With DD-r²SCAN, we obtain for C_{Si}-N_{Si} in diamond cubic Si (No. 227) (ground-state structure at each charge state q) a relaxation volume (charge -1, Fermi level at the valence band top) of -37.7 Å³, a relaxation volume (charge -1, Fermi level at the conduction band bottom) of -34.9 Å³, a slope of the formation energy with tensile biaxial strain in the (001) plane (charge -1, Fermi level at the valence band top) of 294 meV/%, a slope of the formation energy with tensile strain under uniaxial stress along [110] (charge -1, Fermi level at the valence band top, minimum over orientations) of 34 meV/% and a slope of the formation energy with tensile strain under uniaxial stress along [110] (charge -1, Fermi level at the valence band top, maximum over orientations) of 242 meV/%.
Calculations on a Ru_{Zn} center in wurtzite ZnO (ground-state structure at each charge state q) with HSEsol (remark: not checked against measurements) yield a relaxation volume (charge +2, Fermi level at the valence band top) of 9.7 Å³, a relaxation volume (charge +2, Fermi level at the conduction band bottom) of 14.4 Å³, a slope of the formation energy with tensile biaxial strain in the (001) plane (charge +2, Fermi level at the valence band top) of -168 meV/% and a slope of the formation energy with tensile strain under uniaxial stress along [100] (charge +2, Fermi level at the valence band top) of -46 meV/%.
With r2SCAN, we obtain for a Cl_{C} center in cubic C (No. 227) (ground-state structure at each charge state q) (remark: the spin is unsure) a relaxation volume (charge +1, Fermi level at the valence band top) of 11.4 Å³, a relaxation volume (charge +1, Fermi level at the conduction band bottom) of 12.3 Å³, a slope of the formation energy with tensile biaxial strain in the (001) plane (charge +1, Fermi level at the valence band top, minimum over orientations) of -604 meV/%, a slope of the formation energy with tensile biaxial strain in the (001) plane (charge +1, Fermi level at the valence band top, maximum over orientations) of -515 meV/%, a slope of the formation energy with tensile strain under uniaxial stress along [110] (charge +1, Fermi level at the valence band top, minimum over orientations) of -331 meV/% and a slope of the formation energy with tensile strain under uniaxial stress along [110] (charge +1, Fermi level at the valence band top, maximum over orientations) of -177 meV/%.
Calculations on O_{C}-O_{C} in 4H-SiC (No. 186) (ground-state structure at each charge state q) with DD-r²SCAN (remark: not checked against measurements) yield a relaxation volume (charge +2, Fermi level at the valence band top) of 1.1 Å³, a relaxation volume (charge +2, Fermi level at the conduction band bottom) of 2.0 Å³, a slope of the formation energy with tensile biaxial strain in the (001) plane (charge +2, Fermi level at the valence band top) of -142 meV/%, a slope of the formation energy with tensile strain under uniaxial stress along [100] (charge +2, Fermi level at the valence band top, minimum over orientations) of -234 meV/% and a slope of the formation energy with tensile strain under uniaxial stress along [100] (charge +2, Fermi level at the valence band top, maximum over orientations) of 83 meV/%.
Calculations on a Mo_{Si} center in cubic Mo3Si (No. 223) with r2SCAN yield a relaxation volume (128-site supercell) of 6.0 Å³ and a Bader charge of the antisite Mo atom of -0.03 e.
With HSE06, we obtain for As on Ga's site in wurtzite GaN (P63mc) (in its lowest form at each charge) (remark: not checked against measurements) a relaxation volume (charge +2, Fermi level at the valence band top) of 0.4 Å³, a relaxation volume (charge +2, Fermi level at the conduction band bottom) of 12.6 Å³, a slope of the formation energy with tensile biaxial strain in the (001) plane (charge +2, Fermi level at the valence band top) of -56 meV/% and a slope of the formation energy with tensile strain under uniaxial stress along [100] (charge +2, Fermi level at the valence band top) of -19 meV/%.
Calculations on Si_{Hf}-H_{i} in monoclinic HfO2 (ground-state structure at each charge state q) with HSE06 (remark: not checked against measurements) yield a relaxation volume (charge +1, Fermi level at the valence band top) of 4.3 Å³, a relaxation volume (charge +1, Fermi level at the conduction band bottom) of 4.4 Å³, a slope of the formation energy with tensile biaxial strain in the (001) plane (charge +1, Fermi level at the valence band top) of 78 meV/% and a slope of the formation energy with tensile strain under uniaxial stress along [100] (charge +1, Fermi level at the valence band top) of 77 meV/%.
With DD-r²SCAN, we obtain for Mg_{Al}-Vac_{Al} in wurtzite AlN (No. 186) (ground-state structure at each charge state q) (remark: the spin is unsure; not checked against measurements) a relaxation volume (charge -1, Fermi level at the valence band top) of 9.2 Å³, a relaxation volume (charge -1, Fermi level at the conduction band bottom) of 2.2 Å³, a slope of the formation energy with tensile biaxial strain in the (001) plane (charge -1, Fermi level at the valence band top) of -313 meV/%, a slope of the formation energy with tensile strain under uniaxial stress along [100] (charge -1, Fermi level at the valence band top, minimum over orientations) of -116 meV/% and a slope of the formation energy with tensile strain under uniaxial stress along [100] (charge -1, Fermi level at the valence band top, maximum over orientations) of -109 meV/%.
Calculations on H_{i}-H_{i} in wurtzite BeO (ground-state structure at each charge state q) with DD-r²SCAN (remark: not checked against measurements) yield a relaxation volume (charge 0) of 6.6 Å³, a slope of the formation energy with tensile biaxial strain in the (001) plane (charge 0) of -159 meV/% and a slope of the formation energy with tensile strain under uniaxial stress along [100] (charge 0) of -60 meV/%.
With DD-r²SCAN, we obtain for H_{i}-H_{i} in theta-Al2O3 (No. 12) (ground-state structure at each charge state q) (remark: the pair may not be bound; not checked against measurements) a relaxation volume (charge -2, Fermi level at the valence band top) of 10.5 Å³, a relaxation volume (charge -2, Fermi level at the conduction band bottom) of -4.0 Å³, a slope of the formation energy with tensile biaxial strain in the (001) plane (charge -2, Fermi level at the valence band top) of -104 meV/% and a slope of the formation energy with tensile strain under uniaxial stress along [100] (charge -2, Fermi level at the valence band top) of -72 meV/%.
Calculations on a C_{O} center in baddeleyite (ZrO2) (ground-state structure at each charge state q) with r2SCAN (remark: not checked against measurements) yield a relaxation volume (charge +3, Fermi level at the valence band top) of -3.2 Å³ and a relaxation volume (charge +3, Fermi level at the conduction band bottom) of -2.8 Å³.
Calculations on Pt on Ti's site in rock-salt TiN (Fm-3m) with RPBE (remark: not checked against measurements) yield a relaxation volume of 7.2 Å³, a slope of the formation energy with tensile biaxial strain in the (001) plane (minimum over orientations) of -204 meV/%, a slope of the formation energy with tensile biaxial strain in the (001) plane (maximum over orientations) of -138 meV/%, a slope of the formation energy with tensile strain under uniaxial stress along [100] (minimum over orientations) of -109 meV/% and a slope of the formation energy with tensile strain under uniaxial stress along [100] (maximum over orientations) of -56 meV/%.
Calculations on a Co_{Ga} center in monoclinic InGaZnO4 (No. 10) (ordered cation sublattice, most stable configuration taken separately for each charge state) with HSE06 (remark: not checked against measurements) yield a relaxation volume (charge 0) of 0.2 Å³.
With PBEsol, we obtain for a Nb_{Al} center in L12 Al3Sc (remark: not checked against measurements) a relaxation volume of 6.9 Å³, a slope of the formation energy with tensile biaxial strain in the (001) plane (minimum over orientations) of -85 meV/%, a slope of the formation energy with tensile biaxial strain in the (001) plane (maximum over orientations) of -15 meV/%, a slope of the formation energy with tensile strain under uniaxial stress along [100] (minimum over orientations) of -64 meV/% and a slope of the formation energy with tensile strain under uniaxial stress along [100] (maximum over orientations) of -6 meV/%.
Calculations on N_{P}-O_{P} in cubic GaP (ground-state structure at each charge state q) with r2SCAN (remark: not checked against measurements) yield a relaxation volume (charge -1, Fermi level at the valence band top) of -35.3 Å³, a relaxation volume (charge -1, Fermi level at the conduction band bottom) of -32.2 Å³, a slope of the formation energy with tensile biaxial strain in the (001) plane (charge -1, Fermi level at the valence band top, minimum over orientations) of 162 meV/%, a slope of the formation energy with tensile biaxial strain in the (001) plane (charge -1, Fermi level at the valence band top, maximum over orientations) of 328 meV/%, a slope of the formation energy with tensile strain under uniaxial stress along [110] (charge -1, Fermi level at the valence band top, minimum over orientations) of 20 meV/% and a slope of the formation energy with tensile strain under uniaxial stress along [110] (charge -1, Fermi level at the valence band top, maximum over orientations) of 159 meV/%.
Calculations on interstitial La in HfSiO4 (I41/amd) (in the lowest form on its migration path) with PBEsol (remark: not checked against measurements) yield a relaxation volume (charge +3, Fermi level at the valence band top) of 22.3 Å³ and a relaxation volume (charge +3, Fermi level at the conduction band bottom) of 33.3 Å³.